r2SCAN gives argon trapped by the aluminum vacancy in Ru2Al3 (space group I4/mmm, No. 139) (symmetry-distinct Al site of lowest energy, 5 Ar–Ru and 9 Ar–Al contacts) a vibrational energy ħω of Ar in the fixed host (lowest of three modes) of 20 meV, a vibrational energy ħω of Ar in the fixed host (middle of three modes) of 24 meV and a vibrational energy ħω of Ar in the fixed host (highest of three modes) of 24 meV.
r2SCAN gives argon at an interstitial site in MoN (space group Pnma, No. 62) (ground-state site, kick-out geometry with Ar on the N site, Ar neighbors: 6 Mo and 9 N, matrix N shifted off-lattice) a vibrational energy ħω of Ar in the fixed host (lowest of three modes) of 35 meV, a vibrational energy ħω of Ar in the fixed host (middle of three modes) of 35 meV and a vibrational energy ħω of Ar in the fixed host (highest of three modes) of 37 meV.
r2SCAN predicts that argon diffusing interstitially in Ti2AlC (space group P63/mmc, No. 194) (on the way Ar takes a site of Al and pushes that atom out, at the highest saddle for diffusion in three dimensions, Ar next to 3 Ti and 1 C and 3 Al, host C displaced off the lattice sites) has a vibrational energy ħω of Ar in the fixed host (lower of two modes across the path) of 48 meV and a vibrational energy ħω of Ar in the fixed host (higher of two modes across the path) of 50 meV.